amorphous SiO2 with a methylated surface, used as a model of SiOCH, having 2.8 Si-CH3 and 1.4 OH per square nanometer, tris(acetylacetonato)ruthenium adsorbed on a full inhibitor layer of acetic acid (bound by AcOH + OH* → C2H3O2* + H2O; 0.7 per nm²), 1.45 nm² cell by rev-vdW-DF2//r²SCAN+rVV10 (remark: not checked against measurements; crowded by its periodic images; one patch of a glass that a learned potential made; the slab may have a lower form) => E_ads of the molecule (negative = bound) -0.97 eV
Cu(111) (clean surface), bis(ethylcyclopentadienyl)ruthenium adsorbed on a full inhibitor layer of hexafluoroacetylacetone (enol) (bound by Hhfac → C5HO2F6* + ½ H2; 2.7 per nm²), less one molecule per cell,, 1.48 nm² cell by optB88-vdW//r²SCAN+rVV10 (remark: not checked against measurements; the inhibitors move aside, over an unknown barrier) => E_ads of the molecule (negative = bound) -1.51 eV
Ru(0001) (clean surface), bis(acetylacetonato)dicarbonylruthenium adsorbed, 1.57 nm² cell by RPBE//r²SCAN+rVV10 (remark: not checked against measurements; the adsorbed molecule has a nearly broken bond) => E_ads of the molecule (negative = bound) 0.18 eV
amorphous WO3 with 4.1 × 10¹⁴ OH/cm² (model of W native oxide), MoO2Cl2 adsorbed on a full inhibitor layer of acetic acid (bound by AcOH + OH* → C2H3O2* + H2O; 3.4 per nm²), less one molecule per cell,, 1.46 nm² cell by optB88-vdW//r²SCAN+rVV10 (remark: not checked against measurements; one patch of a glass that a learned potential made) => E_ads of the molecule (negative = bound) -0.84 eV
amorphous Al2O3 with 7.2 OH per nm², MoO2Br2 adsorbed on a full inhibitor layer of aniline (bound by aniline + OH* → C6H6N* + H2O; 4.5 per nm²), less one molecule per cell,, 1.11 nm² cell by optB88-vdW//r²SCAN+rVV10 (remark: not checked against measurements; one patch of a glass that a learned potential made; the slab has a lower form) => E_ads of the molecule (negative = bound) -0.74 eV
clean TiN(100), tricarbonyl(1,3-cyclohexadiene)ruthenium adsorbed on a full inhibitor layer of bis(dimethylamino)dimethylsilane (bound by SiMe2(NMe2)2 → SiC4H12N* + C2H6N*; 1.1 per nm²), 1.78 nm² cell by rev-vdW-DF2//r²SCAN+rVV10 (remark: not checked against measurements) => E_ads of the molecule (negative = bound) -0.43 eV
amorphous Si3N4 with 4.3 NH2 and 4.3 NH per nm², bis(2,4-dimethylpentadienyl)ruthenium adsorbed on a full inhibitor layer of acetic acid (bound by AcOH + NH2* → C2H3O2* + NH3; 4.3 per nm²), 1.16 nm² cell by ωB97M-V//r²SCAN+rVV10 (remark: not checked against measurements; one patch of a glass that a learned potential made; the slab has a lower form) => E_ads of the molecule (negative = bound) -0.95 eV
bare Mo(110), bis(ethylbenzene)molybdenum adsorbed on a full inhibitor layer of trimethoxy(propyl)silane (bound by Si(nPr)(OMe)3 → SiC5H13O2* + CH2O* + ½ H2; 2.0 per nm²), 1.54 nm² cell by optB88-vdW//r²SCAN+rVV10 (remark: not checked against measurements) => E_ads of the molecule (negative = bound) -1.10 eV
W(110) (clean surface), bis(ethylcyclopentadienyl)ruthenium adsorbed on a full inhibitor layer of ethanol (bound by EtOH → C2H5O* + ½ H2; 6.7 per nm²), 1.48 nm² cell by optB88-vdW//r²SCAN+rVV10 (remark: not checked against measurements) => E_ads of the molecule (negative = bound) -0.83 eV
AlN(0001) with 0.75 ML NH2 + 0.25 ML NH3 on the surface Al atoms, methoxo(methyl)bis(methylcyclopentadienyl)hafnium adsorbed, 1.00 nm² cell by rev-vdW-DF2//r²SCAN+rVV10 (remark: not checked against measurements; the polar slab has an unscreened field) => E_ads of the molecule (negative = bound) -0.72 eV
amorphous TiO2 surface bearing 4.1 OH groups per nm², tetrakis(dimethylamido)hafnium adsorbed on a full inhibitor layer of butylphosphonic acid (bound by BuPO3H2 + OH* → PC4H10O3* + H2O; 3.4 per nm²), less one molecule per cell,, 1.46 nm² cell by r²SCAN+rVV10 (remark: not checked against measurements; a better pose may have been missed; one patch of a glass that a learned potential made; the adsorbed precursor has a lower state, perhaps behind a barrier; the reference layer relaxed to a lower form) => E_ads of the molecule (negative = bound) -0.75 eV
amorphous HfO2 with 6.7 OH per nm², tetrakis(dimethylamido)hafnium adsorbed on a full inhibitor layer of methoxytrimethylsilane (bound by SiMe3(OMe) + H* → SiC3H9* + CH4O; 2.5 per nm²), less one molecule per cell,, 1.19 nm² cell by rev-vdW-DF2//r²SCAN+rVV10 (remark: not checked against measurements; one patch of a glass that a learned potential made) => E_ads of the molecule (negative = bound) -0.83 eV
amorphous Ta2O5 surface bearing 4.7 OH groups per nm², H2 adsorbed on a full inhibitor layer of bis(dimethylamino)dimethylsilane (bound by SiMe2(NMe2)2 + H* → SiC4H12N* + C2H7N; 3.1 per nm²), 1.27 nm² cell by ωB97M-V//r²SCAN+rVV10 (remark: r2SCAN+rVV10 missed its lab check on layers' densities and losses; one patch of a glass that a learned potential made; the slab has a lower form) => E_ads of the molecule (negative = bound) -0.04 eV
Cu2O(100) with 5.6 bridging OH/nm² (model of native copper oxide), HfI4 adsorbed, 1.43 nm² cell by rev-vdW-DF2//r²SCAN+rVV10 (remark: not checked against measurements; includes a rearrangement of the surface) => E_ads of the molecule (negative = bound) -1.57 eV
Pt(111) (clean surface), tetrakis(dimethylamido)hafnium adsorbed, 1.07 nm² cell by rev-vdW-DF2//r²SCAN+rVV10 (remark: this method missed its lab check on desorption; its electronic state is in doubt) => E_ads of the molecule (negative = bound) -3.48 eV
amorphous MoO3 with 4.1 OH per nm² (a model of molybdenum's native oxide), trichloro(cyclopentadienyl)hafnium adsorbed, 1.46 nm² cell by HSE06-D3(BJ)//r²SCAN+rVV10 (remark: not checked against measurements; one patch of a glass that a learned potential made) => E_ads of the molecule (negative = bound) -0.88 eV
clean Si(100)-p(2×2) with buckled dimers, AsH3 adsorbed, 1.18 nm² cell by rev-vdW-DF2//r²SCAN+rVV10 (remark: this method missed its lab check on desorption) => E_ads of the molecule (negative = bound) -0.85 eV
fully OH-covered 4H-SiC(0001) with one OH on each top Si site, aniline adsorbed, 0.98 nm² cell by HSE06-D3(BJ)//r²SCAN+rVV10 (remark: not checked against measurements; on the hexagonally stacked one of this polytype's two terraces) => E_ads of the molecule (negative = bound) -0.64 eV
hydroxylated monoclinic ZrO2(-111) facet bearing 4.5 bridging OH groups per square nanometer, bis(ethylcyclopentadienyl)ruthenium adsorbed on a full inhibitor layer of bis(dimethylamino)dimethylsilane (bound by SiMe2(NMe2)2 + H* → SiC4H12N* + C2H7N; 2.3 per nm²), less one molecule per cell,, 1.33 nm² cell by optB88-vdW//r²SCAN+rVV10 (remark: not checked against measurements) => E_ads of the molecule (negative = bound) -1.40 eV
bare NiSi(010) surface, indexed in Pnma with b as the shortest axis, HfCl4 adsorbed, 1.13 nm² cell by rev-vdW-DF2//r²SCAN+rVV10 (remark: not checked against measurements; includes a rearrangement of the surface; the slab has a lower form) => E_ads of the molecule (negative = bound) -1.68 eV
Si0.5Ge0.5(100)-(2×1), with one H on each dimer atom, tetrakis(dimethylamido)hafnium adsorbed, 1.22 nm² cell by ωB97M-V//r²SCAN+rVV10 (remark: not checked against measurements; one random arrangement of the alloy) => E_ads of the molecule (negative = bound) -0.81 eV
clean C54-TiSi2(001), HfCl4 adsorbed on a full inhibitor layer of acetic acid (bound by AcOH → C2H3O2* + H*; 3.2 per nm²), less one molecule per cell,, 1.57 nm² cell by r²SCAN+rVV10 (remark: not checked against measurements; the slab has a lower form) => E_ads of the molecule (negative = bound) -2.48 eV